Task: estimate the DFT (r2SCAN) result for Rb on the Na site in double perovskite NaMgLaWO6 (space group C2/m, No. 12) (1-in-4 replacement).
Answer: unit-cell parameter a 7.817 angstrom, b 7.883 angstrom, c lattice constant 7.935 angstrom, mean distance between the dopant and its 4 nearest neighbours 2.762 angstrom and per-atom volume change ΔV/V_0 1.742 %

Q: What does DFT (r2SCAN) give for RhPt2Zn (space group I4/mmm)?
A: The unit-cell parameter a is 3.879 angstrom and the c lattice constant is 7.702 angstrom.